First-principles data

Within r2SCAN meta-GGA, V substituting for Si in Ag2ZnSiO4 (Pc) (1 in 4) is found to have a unit cell dimension a of 5.509 angstrom, a unit-cell parameter b of 5.507 angstrom, a lattice parameter c of 8.840 angstrom, an avg. dopant–NN distance (4 neighbors) of 1.724 angstrom and a relative change in mean atomic volume of 2.390 %.
Within r2SCAN meta-GGA, ordered CdS0.75Se0.25 (P3m1, no. 156) is found to have a unit cell dimension a of 4.210 angstrom and a lattice parameter c of 13.71 angstrom.